Crystal; Symmetry; Case; Functional; Result
MgCN2 (magnesium cyanamide); No. 166; -; optB88-vdW; directional harmonic mean hole mass ⟨1/mh*⟩⁻¹ 1.286 m0
Al2PSb; No. 156; -1.5% uniaxial strain along [11-20], other dimensions held; DFT-r2SCAN; min. optical phonon freq. at Γ (imag. as negative) 74.57 cm^-1